First-principles data

| formula | symmetry | system | functional | remark | result |
|---|---|---|---|---|---|
| AuGaPAs | Pmm2 | - | DFT (PBE) | - | density of states within about 0.2 eV of the Fermi level 0.386 states/eV per atom; mean Fermi velocity 6.425 10⁵ m/s |
| Ta3Ge4Si2 | No. 21 | uniaxial strain ∥ [001]: +2%, transverse dimensions constant | r2SCAN meta-GGA | - | density of states within about 0.2 eV of the Fermi level 0.372 states/eV per atom; uniaxial stress, positive in tension 8.280 GPa |
| Hf2Zr2C3N | No. 166 | +1% (0001) biaxial strain, out-of-plane dimension fixed | r2SCAN meta-GGA | - | density of states within about 0.2 eV of the Fermi level 0.135 states/eV per atom; energy relative to the unstrained cell 4.559 meV/atom; mean in-plane stress, positive in tension 5.892 GPa |
| Ta2WMo2 | No. 69 | +1.6% strain applied along the [001] axis | DFT (PBEsol) | - | density of states within about 0.2 eV of the Fermi level 0.552 states/eV per atom; energy relative to the unstrained cell 3.218 meV/atom; uniaxial stress, positive in tension 3.965 GPa |
| SnBiF | No. 187 | at the lattice parameters of SnSbF | rVV10 | - | density of states within about 0.2 eV of the Fermi level 0.455 states/eV per atom; mean Fermi velocity 7.465 10⁵ m/s |
| AuInSn2 | No. 164 | - | AM05 | - | density of states within about 0.2 eV of the Fermi level 0.375 states/eV per atom; mean Fermi velocity 9.033 10⁵ m/s |
| Rb2AuInI6 | No. 123 | - | LDA (VWN) | - | density of states within about 0.2 eV of the Fermi level 0.118 states/eV per atom |
| ordered In0.5Al0.5Sb | No. 8 | at the lattice parameters of InGaSb2 | PBEsol+SOC | - | density of states within about 0.2 eV of the Fermi level 0.443 states/eV per atom |
| ordered NiGe0.25Si0.75 | No. 146 | +1% (0001) biaxial strain, out-of-plane dimension fixed | r2SCAN meta-GGA | - | density of states within about 0.2 eV of the Fermi level 0.321 states/eV per atom; energy relative to the unstrained cell 2.876 meV/atom; mean in-plane stress, positive in tension 3.944 GPa |
| SnReS4 | No. 10 | 6 GPa | DFT-LDA | doubtful: the average over energy may be far from the value at the Fermi level itself, and can even change the other way | density of states within about 0.2 eV of the Fermi level 0.582 states/eV per atom |
| V2WNb2C5 | No. 166 | +2% (0001) biaxial strain | DFT (PBE) | - | density of states within about 0.2 eV of the Fermi level 0.515 states/eV per atom |
| BaCd4La | No. 216 | - | revPBE+SOC | - | density of states within about 0.2 eV of the Fermi level 0.680 states/eV per atom |
| Pb2BiVO6 | No. 123 | - | DFT (PBE) | not the ground state | density of states within about 0.2 eV of the Fermi level 0.189 states/eV per atom; spin polarisation near the Fermi level 66.34 %; largest spin moment on one atom 0.842 μB |
| ordered Hf0.5Ti0.5N | No. 123 | - | r2SCAN meta-GGA | - | density of states within about 0.2 eV of the Fermi level 0.406 states/eV per atom; mean Fermi velocity 7.421 10⁵ m/s |
| IrPt7 | No. 65 | -0.5% (001) biaxial strain | r2SCAN meta-GGA | - | density of states within about 0.2 eV of the Fermi level 1.558 states/eV per atom |
| CaCu2P2 | No. 139 | - | r2SCAN meta-GGA | - | density of states within about 0.2 eV of the Fermi level 0.273 states/eV per atom |